Simulation summary

At the HISS level, a substitutional silicon impurity at the hafnium site in monoclinic hafnium oxide (spin-polarized, total moment 1 μB at charge state +1 and 0 μB at charge state 0) (remark: the host also self-traps holes; such values missed their lab check) shows an E_opt (vertical), hole photoionization to the valence band from charge +1 of 2.78 eV.